Calculated properties

Within r2SCAN with semicore states, an O atom (bonded to 2 Ga and 1 Zn at 1.87 to 1.97 Å) in amorphous Ga-Zn oxide (Ga:Zn = 5:1) (defect-free, quenched sample 3) (remark: such values missed their lab check; a learned potential made the glass) is found to have a quadrupole coupling C_Q of ¹⁷O of 5.83 MHz.
Within LAK on r2SCAN geometries, an O atom (bonded to 3 In and 1 Zn; to 2 In and 1 Zn without the defect; 2.82 Å from the defect) at interstitial H (charge +1; as a hydroxyl; nearest metals In at 2.5 Å, In at 2.6 Å, Zn at 2.7 Å, In at 2.8 Å and Zn at 2.9 Å) in indium zinc oxide (amorphous, 2 In per 1 Zn) (remark: such values missed their lab check; a learned potential made the glass) is found to have a quadrupole coupling C_Q of ¹⁷O of 1.55 MHz.
Within LAK on r2SCAN geometries, an O atom (bonded to 1 In and 3 Ga; 2.83 Å from the defect) at an O vacancy holding two H (charge +2; as one H on metal and a hydroxyl; the missing O was bonded to 3 Ga; nearest metals Ga at 1.9 Å, Ga at 2.2 Å, Ga at 2.3 Å, In at 3.5 Å and Ga at 3.7 Å) in indium gallium oxide (amorphous, 1 In per 5 Ga) (remark: such values missed their lab check; a learned potential made the glass; the sign means little, as η is near 1) is found to have a quadrupole coupling C_Q of ¹⁷O of -2.51 MHz.
Within LAK on r2SCAN geometries, an O atom (bonded to 2 Ga and 1 Zn; to 1 In, 1 Ga and 1 Zn without the defect; 3.65 Å from the defect) at an O vacancy holding two H (charge 0; as one H on metal and a hydroxyl; the missing O was bonded to 3 In; nearest metals In at 2.0 Å, In at 2.2 Å, In at 2.3 Å, Zn at 3.0 Å and In at 3.2 Å) in InGaZnO4 in the amorphous state (remark: such values missed their lab check; a learned potential made the glass; includes a lasting rearrangement of the glass) is found to have a quadrupole coupling C_Q of ¹⁷O of 4.27 MHz.